formula, space group, case, method, remark, log10 of the vacancies per host atom needed to trap half of the Cl (100 °C), log10 of the vacancies per host atom needed to trap half of the Cl (400 °C), log10 of the vacancies per host atom needed to trap half of the Cl (800 °C)
RuTi, Pm3̄m, chlorine trapped by the titanium vacancy, r2SCAN+rVV10 on rescaled r2SCAN geometries, not checked against measurements, -61.7, -34.9, -22.5